{"formula": "CmRuCu", "sg": "Imma", "xc": "r2SCAN", "minimum Cu–Cu interatomic distance [Å]": 2.51, "minimum Ru–Ru interatomic distance [Å]": 2.63, "dNN(Cm–Ru) [Å]": 3.00}
{"formula": "Ca2YAu2", "sg": "P4/mbm", "xc": "r2SCAN", "minimum Au–Au interatomic distance [Å]": 2.95, "shortest Y–Au bond length [Å]": 3.02, "shortest Ca–Au bond length [Å]": 3.12}
{"formula": "LaAu2GaAl", "sg": "P4/nmm", "xc": "r2SCAN", "shortest Au–Al bond length [Å]": 2.51, "shortest Au–Ga bond length [Å]": 2.63, "shortest La–Au bond length [Å]": 3.38}
{"formula": "Zr3In", "sg": "I4/mmm", "xc": "r2SCAN", "shortest Zr–In bond length [Å]": 3.09, "minimum Zr–Zr interatomic distance [Å]": 3.09}